DFT results

| formula | system | functional | remark | result |
|---|---|---|---|---|
| the reaction Mo((CH3)3CN)(N(CH3)2)2* → Mo((CH3)3CN)(N(CH3)2)* + N(CH3)2* on Mo/Si-terminated tetragonal MoSi2(110) | - | harmonic transition-state theory on optB88-vdW//rev-vdW-DF2 | the same calculation in rev-vdW-DF2 missed its lab check on barriers | decadic logarithm of the forward rate coefficient in s⁻¹ at 200 °C 7.4; decadic logarithm of the forward rate coefficient in s⁻¹ at 300 °C 8.5; decadic logarithm of the forward rate coefficient in s⁻¹ at 400 °C 9.2; 300 °C reverse rate constant per site at unit coverages, log10(k/s⁻¹) 5.8 |
| dissociation of adsorbed RuOF4 into adsorbed RuF4 and O on O-precovered Ru(0001) (9.8 O atoms per nm²) | supercell area of 1.02 nm² | harmonic transition-state theory on optB88-vdW//rev-vdW-DF2 | the same calculation in rev-vdW-DF2 missed its lab check on clean surfaces' barriers; the layer rearranges into a higher form than its reference, and a lower one may exist; may be too fast, as any rise to the separated fragments isn't counted | decadic logarithm of the forward rate coefficient in s⁻¹ at 200 °C 7.9; decadic logarithm of the forward rate coefficient in s⁻¹ at 300 °C 8.7; decadic logarithm of the forward rate coefficient in s⁻¹ at 400 °C 9.3 |
| surface reaction HfCl(ads) + H(ads) → Hf(ads) + HCl(ads) on Hf/N-terminated HfN(100) | - | harmonic transition-state theory on r2SCAN+rVV10//rev-vdW-DF2 | the same calculation in rev-vdW-DF2 missed its lab check on barriers; freeing the products takes more than this barrier; a lower minimum lies just before the saddle; only an estimate, as no saddle converged; a reactant or product has no intact minimum | log10(kf/s⁻¹) at 200 °C, per site at unit coverages -24.6; log10(kf/s⁻¹) at 300 °C, per site at unit coverages -17.6; log10(kf/s⁻¹) at 400 °C, per site at unit coverages -12.7 |
| elementary step cyclo[CH(O)CH2CH2CHCHCH2CH2CH]* → cyclo[CCH(O)CH2CH2CHCHCH2CH2]* + H* on the Rh(100) surface | - | harmonic transition-state theory on rev-vdW-DF2 | this method missed its lab check on barriers | decadic logarithm of the forward rate coefficient in s⁻¹ at 200 °C 13.0; decadic logarithm of the forward rate coefficient in s⁻¹ at 300 °C 13.1; decadic logarithm of the forward rate coefficient in s⁻¹ at 400 °C 13.1; 300 °C reverse rate constant per site at unit coverages, log10(k/s⁻¹) 6.3 |
| reaction Co(CH2CHCH2)(CO)3* → Co(CO)3* + CH2CHCH2* on Co/Si-terminated CoSi(100) precovered with 15.4 H per nm² | in-plane cell area 1.56 nm² | harmonic transition-state theory on RPBE//rev-vdW-DF2 | an adsorbed state may be short-lived; DFT didn't follow the whole path; may be too fast, as any rise to the separated fragments isn't counted; the reactant is unbound in this method, so this means little | decadic logarithm of the forward rate coefficient in s⁻¹ at 200 °C 6.3; decadic logarithm of the forward rate coefficient in s⁻¹ at 300 °C 7.5; decadic logarithm of the forward rate coefficient in s⁻¹ at 400 °C 8.5 |
| elementary step C2H6* + * → C2H5* + H* on Ir(100) | - | harmonic transition-state theory on r2SCAN+rVV10//rev-vdW-DF2 | the same calculation in rev-vdW-DF2 missed its lab check on barriers | decadic logarithm of the forward rate coefficient in s⁻¹ at 200 °C 10.3; decadic logarithm of the forward rate coefficient in s⁻¹ at 300 °C 10.5; decadic logarithm of the forward rate coefficient in s⁻¹ at 400 °C 10.7; 300 °C reverse rate constant per site at unit coverages, log10(k/s⁻¹) 5.8; log10 of the reactive sticking coefficient at 300 °C -0.4 |
| *CH3CCH → *CH3CC + *H on Ni2Al3(10-11) (Al-terminated) | - | harmonic transition-state theory on r2SCAN+rVV10//rev-vdW-DF2 | the same calculation in rev-vdW-DF2 missed its lab check on barriers | decadic logarithm of the forward rate coefficient in s⁻¹ at 200 °C -0.8; decadic logarithm of the forward rate coefficient in s⁻¹ at 300 °C 1.7; decadic logarithm of the forward rate coefficient in s⁻¹ at 400 °C 3.5; 300 °C reverse rate constant per site at unit coverages, log10(k/s⁻¹) 3.8; log10 of the reactive sticking coefficient at 300 °C 0.0 |
| the reaction MoO2I2* → MoOI2* + O* on Mo(321) precovered with 5.4 I per nm² | 1.11 nm² cell | harmonic transition-state theory on optB88-vdW//rev-vdW-DF2 | the same calculation in rev-vdW-DF2 missed its lab check on clean surfaces' barriers; the layer rearranges into a higher form than its reference, and a lower one may exist; the barrier may be far too high, as the path may not begin at the reactant's lowest pose; may be too fast, as any rise to the separated fragments isn't counted | decadic logarithm of the forward rate coefficient in s⁻¹ at 200 °C 5.5; decadic logarithm of the forward rate coefficient in s⁻¹ at 300 °C 6.8; decadic logarithm of the forward rate coefficient in s⁻¹ at 400 °C 7.7 |
| *CH2CN → *CHCN + *H on NiAl(100) (Al-terminated) | - | harmonic transition-state theory on optB88-vdW//rev-vdW-DF2 | the same calculation in rev-vdW-DF2 missed its lab check on barriers | decadic logarithm of the forward rate coefficient in s⁻¹ at 200 °C -2.2; decadic logarithm of the forward rate coefficient in s⁻¹ at 300 °C 0.7; decadic logarithm of the forward rate coefficient in s⁻¹ at 400 °C 2.7; 300 °C reverse rate constant per site at unit coverages, log10(k/s⁻¹) 0.9 |
| dissociation of adsorbed RuHF4 into adsorbed RuF4 and H on the Al/Ru-terminated RuAl(110) surface | - | harmonic transition-state theory on r2SCAN+rVV10//rev-vdW-DF2 | the same calculation in rev-vdW-DF2 missed its lab check on barriers; the slab's lower magnetic state isn't used | decadic logarithm of the forward rate coefficient in s⁻¹ at 200 °C 12.6; decadic logarithm of the forward rate coefficient in s⁻¹ at 300 °C 12.8; decadic logarithm of the forward rate coefficient in s⁻¹ at 400 °C 13.0 |
| the reaction Cu(P(CH3)3)(acac)* → Cu(CH3C(O)CHC(CH2)O)(P(CH3)3)* + H* on Al/Cu-terminated θ-CuAl2(101) | acac: acetylacetonate | harmonic transition-state theory on RPBE//rev-vdW-DF2 | only an estimate, as no saddle converged | decadic logarithm of the forward rate coefficient in s⁻¹ at 200 °C 2.6; decadic logarithm of the forward rate coefficient in s⁻¹ at 300 °C 4.3; decadic logarithm of the forward rate coefficient in s⁻¹ at 400 °C 5.5; 300 °C reverse rate constant per site at unit coverages, log10(k/s⁻¹) 6.3; log10 of the reactive sticking coefficient at 300 °C -7.2 |
| reaction Ti(N(CH3)2)2Cl2* → Ti(N(CH3)2)Cl2* + N(CH3)2* on Si-terminated C49-TiSi2(021) (axes a < c < b) | - | harmonic transition-state theory on rev-vdW-DF2 | this method missed its lab check on barriers | decadic logarithm of the forward rate coefficient in s⁻¹ at 200 °C 8.3; decadic logarithm of the forward rate coefficient in s⁻¹ at 300 °C 9.1; decadic logarithm of the forward rate coefficient in s⁻¹ at 400 °C 9.7; 300 °C reverse rate constant per site at unit coverages, log10(k/s⁻¹) 5.4; log10 of the reactive sticking coefficient at 300 °C 0.0 |
| decomposition of N(CH3)2* into CH3NCH2* and H* over Ni/Si-terminated NiSi(010) (lattice constants ordered b < a < c) | - | harmonic transition-state theory on optB88-vdW//rev-vdW-DF2 | the same calculation in rev-vdW-DF2 missed its lab check on barriers; the barrier may be too low, as DFT didn't follow the whole path | decadic logarithm of the forward rate coefficient in s⁻¹ at 200 °C 6.6; decadic logarithm of the forward rate coefficient in s⁻¹ at 300 °C 7.8; decadic logarithm of the forward rate coefficient in s⁻¹ at 400 °C 8.6; 300 °C reverse rate constant per site at unit coverages, log10(k/s⁻¹) 3.2 |
| reaction Ta((CH3)3CN)(N(CH3)2)N* + H* → Ta((CH3)3CN)N* + HN(CH3)2* on N-terminated ε-TaN(10-11) | - | harmonic transition-state theory on optB88-vdW//rev-vdW-DF2 | the same calculation in rev-vdW-DF2 missed its lab check on barriers; the saddle is only one stage's, and another may be higher; DFT didn't follow the whole path | log10(kf/s⁻¹) at 200 °C, per site at unit coverages -12.7; log10(kf/s⁻¹) at 300 °C, per site at unit coverages -8.0; log10(kf/s⁻¹) at 400 °C, per site at unit coverages -4.8; 300 °C reverse rate constant per site at unit coverages, log10(k/s⁻¹) 1.8 |
| reaction cyclo[CH(SiH)CHCHCHCH]* → (Cp)* + SiH* on Si/Ti-terminated Ti5Si3(0001) | - | harmonic transition-state theory on rev-vdW-DF2 | this method missed its lab check on barriers; the program warned about an electronic state | decadic logarithm of the forward rate coefficient in s⁻¹ at 200 °C 11.2; decadic logarithm of the forward rate coefficient in s⁻¹ at 300 °C 11.6; decadic logarithm of the forward rate coefficient in s⁻¹ at 400 °C 11.9; 300 °C reverse rate constant per site at unit coverages, log10(k/s⁻¹) 1.2 |
| the reaction Co(iPr-amd)2* → Co(iPr-amd)* + iPr-amd* on Si-terminated CoSi2(111) precovered with 6.1 Co per nm² | 1.49 nm² cell, iPr-amd: N,N'-diisopropylacetamidinate | harmonic transition-state theory on r2SCAN+rVV10//rev-vdW-DF2 | the same calculation in rev-vdW-DF2 missed its lab check on clean surfaces' barriers; the program warned about an electronic state; DFT didn't follow the whole path; may be too fast, as any rise to the separated fragments isn't counted; may be bound too weakly, as this method favours another spin | decadic logarithm of the forward rate coefficient in s⁻¹ at 200 °C 13.0; decadic logarithm of the forward rate coefficient in s⁻¹ at 300 °C 13.1; decadic logarithm of the forward rate coefficient in s⁻¹ at 400 °C 13.1 |
| reaction Zr(C2H4)F3* → ZrF3* + C2H4* on Al-terminated D0₂₃-ZrAl3(110) | - | harmonic transition-state theory on r2SCAN+rVV10//rev-vdW-DF2 | the same calculation in rev-vdW-DF2 missed its lab check on barriers; the saddle has no imaginary mode on a rigid slab | decadic logarithm of the forward rate coefficient in s⁻¹ at 200 °C -0.6; decadic logarithm of the forward rate coefficient in s⁻¹ at 300 °C 1.9; decadic logarithm of the forward rate coefficient in s⁻¹ at 400 °C 3.6; 300 °C reverse rate constant per site at unit coverages, log10(k/s⁻¹) 7.3 |
| HI* dissociation step to H* + I* on CoAl(110), Al/Co termination, 3.3 I per nm² precoverage | in-plane cell area 0.91 nm² | harmonic transition-state theory on optB88-vdW//rev-vdW-DF2 | the same calculation in rev-vdW-DF2 missed its lab check on clean surfaces' barriers; the saddle is mainly another motion than the bond's breaking | decadic logarithm of the forward rate coefficient in s⁻¹ at 200 °C 12.2; decadic logarithm of the forward rate coefficient in s⁻¹ at 300 °C 12.3; decadic logarithm of the forward rate coefficient in s⁻¹ at 400 °C 12.3; 300 °C reverse rate constant per site at unit coverages, log10(k/s⁻¹) -8.3 |
| cyclo[C(O)CCH2CH2CHCCH2CH2]* + O* → cyclo[C(O)CCHCH2CHCCH2CH2]* + OH* on Pt(111) | - | harmonic transition-state theory on rev-vdW-DF2 | this method missed its lab check on barriers | log10(kf/s⁻¹) at 200 °C, per site at unit coverages 3.6; log10(kf/s⁻¹) at 300 °C, per site at unit coverages 5.2; log10(kf/s⁻¹) at 400 °C, per site at unit coverages 6.4; 300 °C reverse rate constant per site at unit coverages, log10(k/s⁻¹) 0.8 |
| W(CH3)6* → W(CH3)5* + CH3* step on Si-terminated tetragonal-phase WSi2(112) at a N(CH3)2 pre-coverage of 3.2 nm⁻² | in-plane cell area 1.24 nm² | harmonic transition-state theory on optB88-vdW//rev-vdW-DF2 | the same calculation in rev-vdW-DF2 missed its lab check on clean surfaces' barriers; may be too fast, as any rise to the separated fragments isn't counted | decadic logarithm of the forward rate coefficient in s⁻¹ at 200 °C 8.4; decadic logarithm of the forward rate coefficient in s⁻¹ at 300 °C 9.2; decadic logarithm of the forward rate coefficient in s⁻¹ at 400 °C 9.7; log10 of the unblocked reaction probability per gas-surface encounter at 300 °C (no blocking by the layer) -0.9 |
| the reaction CH4* → CH3* + H* on Al-terminated γ-TiAl(110) precovered with 4.4 Al(CH3) per nm² | 1.37 nm² cell | harmonic transition-state theory on optB88-vdW//rev-vdW-DF2 | the same calculation in rev-vdW-DF2 missed its lab check on clean surfaces' barriers | decadic logarithm of the forward rate coefficient in s⁻¹ at 200 °C -7.4; decadic logarithm of the forward rate coefficient in s⁻¹ at 300 °C -4.3; decadic logarithm of the forward rate coefficient in s⁻¹ at 400 °C -2.1; 300 °C reverse rate constant per site at unit coverages, log10(k/s⁻¹) 2.5; log10 of the unblocked reaction probability per gas-surface encounter at 300 °C (no blocking by the layer) -15.5 |